Computed values

formula, space group, method, remark, "energy of mixing ΔE_mix (reference states: Ti2SiGe and Hf2SiGe, both in space group Pmmm) [meV per atom]"
HfTiSiGe, Pmmm, SCAN, doubtful: it includes the strain energy of another functional's geometry, 23.67